Simulation summary

## HfCrRuAl intermetallic (F-43m, No. 216)
AM05 results
net spin moment: 0.75 μB per atom

## FeRh2Ge (I4/mmm)
HSE06 results
net spin moment: 1.06 μB per atom
experiment: FeRh2Ge (phase not stated): saturation moment per atom 0.547 μB (77 K, in 3 kOe)

## Sr6TiMnSn2O14 (Amm2)
BEEF-vdW results
net spin moment: 0.12 μB per atom

## YCo2P2 (yttrium cobalt phosphide) (P4/nmm, No. 129), (100) surface, 3.9 Å slab
PBEsol results
remark: doubtful
net spin moment: 0.12 μB per atom

## Fe2PtPdNi2 intermetallic (P4/mmm, No. 123), (110) surface, 3.7 Å slab
r2SCAN results
net spin moment: 1.46 μB per atom

## Ag2Cu2TeO6, (010) film, ~9 Å thick, indexed on the ordered crystal's axes, outermost Cu replaced by Zn
r2SCAN results
net spin moment: 0.09 μB per atom

## ThCrS3 (Pnma), (100) surface, 10.6 Å film
HSE06 results
remark: not the ground state
net spin moment: 0.80 μB per atom

## U2O2Te (I4/mmm, No. 139), (101) surface, 7.4 Å slab
PBEsol results
net spin moment: 1.20 μB per atom